Simulation summary

At the PET-MAD-S 1.6 (machine-learned potential) level, beta-tin in I41/amd, No. 141 (-1% equibiaxial strain in (001)) shows a lowest optical phonon at the zone centre (negative if imaginary) of 39.59 cm⁻¹.
According to DFT-PBE, AlAs2Ga2Sb in I-4m2, No. 119 has a lowest optical phonon at the zone centre (negative if imaginary) of 57.97 cm⁻¹.
According to DFT-PBEsol, AlCo2Ti in P4/mmm, No. 123 (under uniaxial strain of -2.4% in the [001] direction, other dimensions fixed) has a lowest optical phonon at the zone centre (negative if imaginary) of 207.6 cm⁻¹.
According to PET-OMat-S (machine-learned potential), Bi2ClLaO4 in P4/mmm, No. 123 ([110], [001] shear strain component = +2.25%) has a lowest optical phonon at the zone centre (negative if imaginary) of 48.78 cm⁻¹.
According to DFT-PBE, AlB4V in Pmmm, No. 47 (using the TaAlB4 cell parameters) has a lowest optical phonon at the zone centre (negative if imaginary) of 167.6 cm⁻¹.
At the PET-OMat-S (machine-learned potential) level, cubic perovskite lead metastannate shows a lowest optical phonon at the zone centre (negative if imaginary) of -114.1 cm⁻¹.
According to GFN1-xTB (tight binding), In2GaAl3P6 in Cm has a lowest optical phonon at the zone centre (negative if imaginary) of 48.05 cm⁻¹.
At the optB88-vdW level, CdHgSe2 in P3m1 (+1.2% uniaxial strain along [1-100]) shows a lowest optical phonon at the zone centre (negative if imaginary) of 26.78 cm⁻¹.